First-principles data

Task: estimate the r2SCAN+D3(BJ) result for ordered Sb₂Se₀.₅Te₂.₅ (No. 10).
Answer: calculated band-gap energy 0.20 eV